With r2SCAN, we obtain for GaAs (F-43m) with Zr replacing 3.12% of the Ga atoms (6.9×10²⁰ cm⁻³) (non-SOC calculation, ordered array of neutral impurities, host at its undoped r2SCAN lattice constants) (remark: not checked against measurements) a share of the conduction band edge on Zr of 0.1 % and a spin splitting of the conduction band edge (minority minus majority) of 0.006 eV.